According to PBE0-D3(BJ)//ωB97X-D3(BJ), gaseous Nb(OEt)5 (name: pentaethoxoniobium) (remark: not checked against measurements) has a VIE of 8.96 eV, an adiabatic IE of 7.81 eV, an adiabatic electron affinity Eea of 0.54 eV and a VDE of the anion of 1.23 eV.
At the PBEsol ΔSCF on HSE06 geometries level, an O atom (bonded to 1 H at 0.98 Å, 1 Zn at 2.13 Å and 2 In at 2.20 to 2.32 Å; bonded to the added H; 7.3 Å into the amorphous In3GaZn2O8 from the interface) at an O vacancy with added 2 H (charge +4; 5.7 Å into the amorphous In3GaZn2O8 from the interface) in a stack of amorphous Al2O3/amorphous In3GaZn2O8 heterostructure (remark: atoms' shifts narrowly missed their lab check; one small model of the interface; includes a wider rearrangement of the stack; the passivant doesn't stay bonded at the defect; the defect has rebonded away from its first site) shows an O 1s binding energy shift with respect to the same atom without the defect of 2.77 eV, an O 1s initial-state shift referenced to the same atom without the defect of 2.38 eV and a screening part of the defect-induced O 1s core-level shift (same atom, with vs. without the defect) of 0.39 eV.